Computed values

CBr3F3Ge (C2/m) was studied in DFT (LDA), where its ΔE_f equals -1.33 eV/atom. Within DFT (r2SCAN), RuNiPtTi (F-43m) (remark: doubtful) is found to have a ΔE_f of -0.26 eV/atom. Within DFT-PBEsol, Mo₂GaC (#166) is found to have a ΔE_f of -0.12 eV/atom. Within rSCAN, Ga₂AlPAs₂ (#44) (remark: doubtful: it includes the strain energy of another functional's geometry) is found to have a ΔE_f of -0.55 eV/atom. Within PET-OMat-S (machine-learned potential), In₃Al₂As₃Sb₂ (#44) is found to have a ΔE_f of -0.21 eV/atom. CdMg3Te4 (Pmm2) was studied in DFT (LDA), where its ΔE_f equals -0.72 eV/atom. BaCaBiF (#129) was studied in hybrid DFT (HSE06), where its ΔE_f equals -2.12 eV/atom. YSc₄AlN₆ (#156) was studied in optB88-vdW (remark: doubtful: it includes the strain energy of another functional's geometry), where its ΔE_f equals -2.22 eV/atom. Ni₇Ge₃Si (#187) was studied in DFT-PBEsol, where its ΔE_f equals -0.39 eV/atom. ZrNb₂C₂ (#71) was studied in DFT-PBEsol, where its ΔE_f equals -0.72 eV/atom. K2PdSe2 (Cmc21) was studied in DFT (LDA) (remark: doubtful: it includes the strain energy of another functional's geometry), where its ΔE_f equals -0.89 eV/atom. ZrRuIr₂ (#123) was studied in hybrid DFT (HSE06) (remark: doubtful: it includes the strain energy of another functional's geometry), where its ΔE_f equals -0.70 eV/atom. BaSrRhSi (R3m) was studied in r2SCAN-L (remark: doubtful: it includes the strain energy of another functional's geometry), where its ΔE_f equals -0.53 eV/atom. Within DFT (LDA), CoNi₃ (#139) is found to have a ΔE_f of 0.00 eV/atom. Al3NiPt (P3m1) was studied in rSCAN, where its ΔE_f equals -0.86 eV/atom. Sc2ZrAs3 (I4/mmm) was studied in LAK (remark: doubtful: it includes the strain energy of another functional's geometry), where its ΔE_f equals -1.32 eV/atom.